First-principles data

- NH₂/NH-terminated a-Si₃N₄ (4.3 NH₂ nm⁻², 4.3 NH nm⁻²), N atom (in a molecule with no bond to the surface; bonded to 2 H and C; accepting an H bond from N, donating 2 H bonds to N) of intact adsorbed aniline, coverage 0.86 per nm²: PBEsol ΔSCF on r2SCAN+rVV10 geometries (remark: its lab check passed, but had no case like this; one small patch, and a learned potential made the glass; the surface is metastable, as it has a lower form) core-level N 1s binding energy (from the vacuum level of the adsorbate-free surface, calibrated to one measured line) 402.82 eV, core-level N 1s binding-energy shift (relative to the substrate's own line) 1.65 eV